DFT results

According to DFT (PBEsol), Ta at the Σ11 (332)[1$\bar{1}$0] symmetric tilt grain boundary in bcc Mo (solute concentration at the boundary of 1 atom/0.93 nm²) (remark: the same calculation in r2SCAN missed its lab check) has a lowest segregation energy, referenced to a substitutional site in bulk Mo (negative values favour segregation) of -0.11 eV.
According to r2SCAN+rVV10, ZB AlN containing 33.3% zinc and 16.7% tantalum (cation basis) (0 GPa, Al$_{24}$Zn$_{16}$Ta$_8$N$_{48}$ quasirandom supercell, single configuration) has a mean Bader charge on Al atoms of 2.49 e, a mean Bader charge on Ta atoms of 2.45 e, a mean Bader charge on Zn atoms of 1.09 e and a mean Bader charge on N atoms of -2.02 e.
At the HISS level, Mg replacing Ga, plus added H, near the interface of an amorphous Al$_2$O$_3$ layer on amorphous InGaZnO$_4$ (2.3 Å into the a-InGaZnO$_4$ from interface 1) (remark: one site in one model; includes a wider rearrangement of the stack; not checked against measurements) shows an energy released on binding a free H atom, with the defect in charge state +1 both before and after of 3.81 eV, an energy released on binding a free H atom, with the Fermi level at the valence-band maximum of amorphous InGaZnO$_4$ of 6.29 eV and an E$_{bind}$ of H (isolated-atom reference, positive = stable against loss of the atom), E$_F$ at mid-gap of amorphous InGaZnO$_4$ of 4.52 eV.
At the optB88-vdW//r2SCAN+rVV10 level, the reaction [C5H4N]* + Hf(OtBu)4 → OtBu* + [C5H4N]Hf(OtBu)3* (Hf(OtBu)4 = tetrakis(tert-butoxo)hafnium) at a full inhibitor layer of pyridine (bound by pyridine → C5H4N* + ½ H2; 4.7 per nm²) on bare Cu(111) (1.48 nm² cell) (remark: not checked against measurements; a surface atom is drawn up, over an unknown barrier; from a constrained structure, not a true saddle) shows a TS energy relative to separated reactants of 3.34 eV and a ΔE‡ (from the adsorbed state) of 4.51 eV.
According to HSE06 + transition-state theory with r2SCAN prefactors, V_O defect in amorphous In-Ga-Zn oxide, In/Ga/Zn = 10/1/1 (average over sites) (remark: a learned potential made the glass; not checked against measurements) has a common logarithm of the vacancy jump frequency in s⁻¹ over the lowest barrier, charge state +2, at 100 °C of 6.3, a common logarithm of the vacancy jump frequency in s⁻¹ over the lowest barrier, charge state +2, at 250 °C of 8.2 and a common logarithm of the vacancy jump frequency in s⁻¹ over the lowest barrier, charge state +2, at 400 °C of 9.3.
At the HSE06//r2SCAN+rVV10 level, the reaction S(surface) + HF(g) + 1/2 H2(g) → F(surface) + H2S(g) on monolayer MoS2, after replacing 11.5 S per nm² by F (1.40 nm² cell) (remark: not checked against measurements) shows an average reaction energy from zero to this coverage of 1.47 eV and an average reaction energy from 8.6 per nm² to this coverage of 1.55 eV.
At the HISS level, an interstitial H$_2$ molecule in a-InGaZnO of composition In:Ga:Zn = 5:1:3 (Fermi energy at the conduction band edge, relative to gaseous H$_2$) (remark: a learned potential made the glass; not checked against measurements) shows an intact-H$_2$ formation energy standard deviation (over sites next to voids, defect charge 0) of 0.16 eV.
According to ωB97M-V//ωB97X-D3(BJ), the gas-phase dissociation Ru(CO)3(CNMe)⁺ → Ru(CO)3⁺ + CNMe (CNMe: methyl isocyanide) (remark: not checked against measurements; far from the other functionals) has a dissociation energy D_0 of 2.69 eV.
According to r2SCAN with a full core hole, an O atom (neighbours Zn at 1.90 Å (which has 5 O), In at 2.04 Å (5 O), In at 2.09 Å (6 O)) in amorphous multicomponent oxide with In, Ga and Zn cations in a mole ratio of 1:1:2 (quenched structure 1 without defects, reorganized into a lower-energy form, spectrum broadened by 1 eV, energy scale aligned using the measured ZnO peak) (remark: such values missed their lab check; a learned potential made the glass) has an O K-edge XANES onset energy at σ = 0.25 Mb of 531.19 eV, an O K-edge XAS centroid (528–548 eV) of 538.54 eV, an O K-edge XAS peak position (1st of 4 peaks) of 533.1 eV, an energy position of oxygen K-edge XANES peak 2 of 4 of 538.0 eV, an O K-edge absorption peak energy (3rd of 4 peaks) of 542.8 eV and an energy of the 4th of 4 peaks in the oxygen K-edge X-ray absorption spectrum of 544.7 eV.
At the harmonic transition-state theory on rev-vdW-DF2 level, the surface reaction Al(N(CH$_3$)$_2$)Cl$_2$(ads) → Al(N(CH$_3$)$_2$)Cl(ads) + Cl(ads) on Al-terminated γ-TiAl(110) (remark: this method missed its lab check on barriers) shows a log₁₀ of the forward rate constant k$_f$ (s⁻¹) at 200 °C of 10.1, a log₁₀ of the forward rate constant k$_f$ (s⁻¹) at 300 °C of 10.6, a log₁₀ of the forward rate constant k$_f$ (s⁻¹) at 400 °C of 10.9, a lg(k$_{rev}$/s⁻¹) at 300 °C, site-normalised, unit coverages of 11.7 and a base-10 logarithm of the reactive sticking coefficient at 300 °C of 0.0.
At the optB88-vdW//r2SCAN+rVV10 level, (dimethylamino)trimethylsilane adsorbed on Cu2O(100) with 5.6 bridging OH per nm² (a model of copper's native oxide) (1.43 nm² cell) (remark: not checked against measurements) shows a molecular adsorption energy (negative if bound) of -1.04 eV.
At the scalar-relativistic CCSD(T) level, an isolated pair of neutral Tc and I atoms (lowest electronic state found, spin-unrestricted) (remark: unlike r2SCAN's) shows a net number of unpaired spins at a separation of 1.5 Å of 0.00 and a net number of unpaired spins at a separation of 1.6 Å of 4.
At the r2SCAN-D4//ωB97X-D3(BJ) level, the gas-phase dissociation TeH(NHMe) → TeH + NHMe (remark: not checked against measurements) shows an energy required to break the bond at T = 0 K of 1.69 eV.
At the PBE0-D3(BJ)//ωB97X-D3(BJ) level, the reaction SiHFCl$_2$(g) + e⁻ → SiHFCl⁺(g) + Cl⁻(g) + e⁻ (remark: not checked against measurements) shows a 0 K thermochemical threshold energy of 9.38 eV.
According to ωB97M-V//ωB97X-D3(BJ), the gas-phase dissociative electron attachment e⁻ + B(allyl)Cl2 → B(allyl)Cl⁻ + Cl (remark: not checked against measurements) has a 0 K thermochemical threshold energy of 2.98 eV.
At the DFT (PBEsol) level, CaGeO$_3$ adopting a defect-pyrochlore lattice (no external stress) (remark: not checked against measurements; the defect-pyrochlore cell's phonons weren't tested) shows a ΔE vs. perovskite of 1211.0 meV per formula unit.